[r²SCAN+rVV10] hafnium disulphide (HfS₂) (space group P3̄m1), 1T phase, slip plane (0001), shear direction [1̄100], remaining stresses relaxed to zero (remark: the indices depend on the axes' setting, which may be turned 180° about c from the usual one): min. Hf-S distance at max. stress (neighbors defined at zero strain) = 2.54 angstrom, largest separation of initially neighbouring hafnium and sulfur atoms at the highest stress reached = 2.54 angstrom